DFT-PBEsol gives substitutional P on the C site in UB2C [#166] (1 in 6) a density of states within about 0.4 eV of the Fermi level of 1.006 states/eV per atom, a spin polarisation near the Fermi level of 29.25 %, a net spin moment of the cell of 8.115 μB and a largest spin moment on one atom of 1.192 μB. HSEsol predicts that substitutional Ag on the Au site in Sr2AuGa4Ge3 [#115] (1 in 4) has a density of states within about 0.4 eV of the Fermi level of 0.273 states/eV per atom. AM05+SOC predicts that substitutional Re on the Co site in PtCoO2 [#166] (1 in 7) (remark: doubtful) has a density of states within about 0.4 eV of the Fermi level of 0.462 states/eV per atom and a net spin moment of the cell of 2.24 μB. DFT-PBEsol predicts that Co substituting for Fe in FePd3 [P63/mmc] (1 in 6) has a density of states within about 0.4 eV of the Fermi level of 0.959 states/eV per atom, a spin polarisation near the Fermi level of -46.66 %, a net spin moment of the cell of 23.84 μB and a largest spin moment on one atom of 3.291 μB. DFT (LDA) gives NbAsSe5 [#11] a density of states within about 0.4 eV of the Fermi level of 0.314 states/eV per atom. MS2 gives WRu2Ni2 [Fmm2] a density of states within about 0.4 eV of the Fermi level of 1.169 states/eV per atom. hybrid DFT (HSE06) predicts that Hf substituting for Ta (next to 4 Nb and 4 Ta) in Ta3Nb2 [I4/mmm] (1 in 15) has a density of states within about 0.4 eV of the Fermi level of 1.137 states/eV per atom. DFT (LDA) predicts that a neutral vacant Nb site in LaNb2Al4 [#139] (28-atom cell) has a density of states within about 0.4 eV of the Fermi level of 0.703 states/eV per atom. DFT (r2SCAN) predicts that substitutional Ag on the Sb site in Hf4SbAs2P [#187] (1 in 4) has a density of states within about 0.4 eV of the Fermi level of 0.356 states/eV per atom. DFT (r2SCAN) gives F substituting for O (3-fold site) in MgRh2BiO6 [R3] (1 in 24) a density of states within about 0.4 eV of the Fermi level of 0.269 states/eV per atom. DFT (r2SCAN) gives substitutional Zr on the Sc site (next to 4 Ag and 6 Ga) in Sc2AgGa2 [#12] (1 in 12) a density of states within about 0.4 eV of the Fermi level of 0.592 states/eV per atom. hybrid DFT (HSE06) predicts that Si substituting for Ge (12-fold site) in LaGe3 [R-3m] (2.78% Si) (remark: doubtful) has a density of states within about 0.4 eV of the Fermi level of 0.408 states/eV per atom. DFT-PBEsol gives substitutional Se on the P site in BaIrP [#198] (1 in 8) a density of states within about 0.4 eV of the Fermi level of 0.275 states/eV per atom. BLYP predicts that substitutional Ca on the Mg site in BaMgCuAs2 [#119] (1 in 5) has a density of states within about 0.4 eV of the Fermi level of 0.485 states/eV per atom. DFT-PBEsol predicts that substitutional Ga on the Pt site (site 2 of 3) in Sr2Pt4NiGe3 [#115] (12.5% Ga) has a density of states within about 0.4 eV of the Fermi level of 0.699 states/eV per atom. DFT (r2SCAN) gives substitutional Si on the C site (site 3 of 3) in Y4C5 [#55] (1 in 20) a density of states within about 0.4 eV of the Fermi level of 0.301 states/eV per atom. PBEsol+U predicts that substitutional Ta on the Zr site (14-fold site) in kappa-phase Zr9Mo4O3 (1 in 18) has a density of states within about 0.4 eV of the Fermi level of 0.690 states/eV per atom. hybrid DFT (HSE06) predicts that W at a substitutional site in Ni (1 in 27) (remark: doubtful) has a density of states within about 0.4 eV of the Fermi level of 0.398 states/eV per atom and a net spin moment of the cell of 17.88 μB. DFT-PBEsol predicts that substitutional Mn on the vanadium site (site 1 of 3) in Ti5V3Al2N6 [#156] (16.7% Mn) has a density of states within about 0.4 eV of the Fermi level of 0.504 states/eV per atom, a spin polarisation near the Fermi level of -3.12 %, a net spin moment of the cell of 2.1 μB and a largest spin moment on one atom of 2.138 μB. DFT-PBEsol predicts that Al substituting for Ga (site 2 of 5) in Y2PdGa7 [P-4m2] (1 in 28) has a density of states within about 0.4 eV of the Fermi level of 0.317 states/eV per atom. HSEsol gives Ga substituting for Ge (5-fold site) in LaCoGe3 [I4mm] (1 in 15) a density of states within about 0.4 eV of the Fermi level of 0.263 states/eV per atom. DFT (r2SCAN) gives substitutional Ga on the Al site in D03 Cu3Al (1 in 8) a density of states within about 0.4 eV of the Fermi level of 0.263 states/eV per atom. DFT-PBEsol predicts that CaNi3Cu2 [#191] has a density of states within about 0.4 eV of the Fermi level of 0.960 states/eV per atom. DFT (r2SCAN) predicts that W2Ru5Cu [#38] has a density of states within about 0.4 eV of the Fermi level of 0.723 states/eV per atom. hybrid DFT (HSE06) gives a neutral vacant Al site (5-fold site) in La2CuGa4Al3 [#115] (30-atom cell) (remark: doubtful: the average over energy may be far from the value at the Fermi level itself, and can even change the other way) a density of states within about 0.4 eV of the Fermi level of 0.242 states/eV per atom. DFT-PBEsol predicts that Nb8AsP7 [Amm2] has a density of states within about 0.4 eV of the Fermi level of 0.269 states/eV per atom. DFT (r2SCAN) predicts that BaAuP [#164] has a density of states within about 0.4 eV of the Fermi level of 0.128 states/eV per atom. r2SCAN+SOC gives Ta substituting for Ti (3-fold site) in Hf2Ti3Al2C3 [R-3m] (1 in 12) a density of states within about 0.4 eV of the Fermi level of 0.299 states/eV per atom. DFT (r2SCAN) predicts that CaAl4 [#69] has a density of states within about 0.4 eV of the Fermi level of 0.302 states/eV per atom. DFT (r2SCAN) predicts that a neutral vacant Y site in Y3GaO [#221] (40-atom cell) has a density of states within about 0.4 eV of the Fermi level of 0.541 states/eV per atom. hybrid DFT (HSE06) gives LaPdZn [#157] a density of states within about 0.4 eV of the Fermi level of 0.567 states/eV per atom. r2SCAN-L gives substitutional Ir on the Si site in AlB2-type YSi2 (3.12% Ir) a density of states within about 0.4 eV of the Fermi level of 0.478 states/eV per atom.